Simulation summary

[DFT-r2SCAN] GaAl₇N₈ (Cm), Sc_{Ga}, alloy with ordered site occupancies: closest scandium–nitrogen distance, charge state +1 = 2.02 Å, Sc off-site displacement, q = +1 = 0.11 Å, closest scandium–nitrogen distance, charge state 0 = 2.05 Å, Sc off-site displacement, q = 0 = 0.05 Å